H interstitial in an amorphous Ga-Zn mixed oxide (Ga:Zn = 1:5 by moles of metal), mean value over samples / HISS (remark: a learned potential made the glass; the activation energy is too high, to judge by measurements) / Em (long-range, from the deepest site), q = +1 1.42 eV
V_O in a-In-Zn-O (In:Zn = 1:1), mean value over samples / HSE06 hybrid DFT (remark: a learned potential made the glass; not checked against measurements) / Em (long-range, from the deepest site), q = +2 1.27 eV